Computed values

compound  symmetry  functional  remark  energy of mixing ΔE_mix (reference states: Cd₂OS and Cd₂OSe, both in space group I4̄2d) [meV/atom]
tetragonal Cd₄O₂SeS  I4̄, no. 82  AM05  doubtful: it includes the strain energy of another functional's geometry  2.664